formula, space group, system, theory, remark, result
NbP, I41md, -, PET-OMat-S+D3(BJ) (machine-learned potential), -, E_form -1.06 eV/atom
GeSi7, Pm, "neutral vacancy on the silicon sublattice (VSi) (site 5 of 7), 32-atom simulation cell", AM05, doubtful, net spin magnetisation per cell 0.408 Bohr magnetons; largest on-site spin moment 0.032 Bohr magnetons
Na3ClI2, P-3m1, "(11-20) surface, 6.6 Å film", BLYP, -, ionisation energy 5.09 eV
SiGeO4, Cmmm, -, DFT (PBEsol), doubtful: it includes the strain energy of another functional's geometry, E_form -2.26 eV/atom
InBiSb2Te6, -, sheet, DFT (PBE), -, computed band gap 0.39 eV
Ca2NBr, R-3m, "(11-20) slab, 3.7 Å thick film", PBE+D3, -, ionisation energy 2.95 eV
NiCuAl, Imm2, -, DFT (LDA), -, mean density of states in a window of roughly ±0.2 eV centred on E_F 0.478 states/eV per atom; mean carrier speed at the Fermi energy 6.237 10⁵ m/s
fcc Rh, -, "iron substitutional (FeRh), 12.5% Fe doping", LAK, -, mean density of states in a window of roughly ±0.4 eV centred on E_F 1.154 states/eV per atom; spin polarization near the Fermi level -0.84 %; net spin magnetisation per cell 8.56 Bohr magnetons; largest on-site spin moment 3.519 Bohr magnetons
HfNi2Si2, I4/mmm, -, SevenNet-l3i5 (machine-learned potential), -, volume per atom 13.7 Å3/atom
AuSn4, C2/c, "neutral hydrogen in an interstitial position (H_i), 30-atom simulation cell", DFT (PBEsol), -, mean density of states in a window of roughly ±0.4 eV centred on E_F 0.387 states/eV per atom
SiGe2N4, P21/m, "neutral silicon-on-germanium antisite (SiGe) (site 2 of 2), 28-atom simulation cell", HSE06@PBE, -, computed widest gap in the density of states around E_F 4.271 eV; computed HOMO-LUMO energy gap ΔE_HL 4.271 eV
CrWMoO9, P2/m, -, DFT (PBE), -, volume per atom 14.6 Å3/atom